DFT results

1. unsupported 5-cation-layer (111) slab cleaved from ferroelectric o-HfO2 (Pca21), clean slab at +1.5% equibiaxial strain, polar axis along [001]: r²SCAN+rVV10 (remark: not checked against measurements) mean cation–anion bond length in cation layer 1 (numbered from the positively polarized face) 2.103 Å, mean cation–anion bond length in cation layer 2 (numbered from the positively polarized face) 2.128 Å, mean cation–anion bond length in cation layer 3 (numbered from the positively polarized face) 2.130 Å, mean cation–anion bond length in cation layer 4 (numbered from the positively polarized face) 2.133 Å, mean cation–anion bond length in cation layer 5 (numbered from the positively polarized face) 2.116 Å
2. unsupported 6-cation-layer (001) slab cleaved from ferroelectric o-ZrO2 (Pca21), c as the polar axis, uptake of 1 H2O per surface plus transfer of 1 H⁺ from the positive to the negative surface, cell area 27 Å²: r²SCAN+rVV10 (remark: not checked against measurements) mean cation–anion bond length in cation layer 1 (numbered from the positively polarized face) 2.094 Å, mean cation–anion bond length in cation layer 2 (numbered from the positively polarized face) 2.152 Å, mean cation–anion bond length in cation layer 3 (numbered from the positively polarized face) 2.149 Å, mean cation–anion bond length in cation layer 4 (numbered from the positively polarized face) 2.149 Å, mean cation–anion bond length in cation layer 5 (numbered from the positively polarized face) 2.149 Å, mean cation–anion bond length in cation layer 6 (numbered from the positively polarized face) 2.129 Å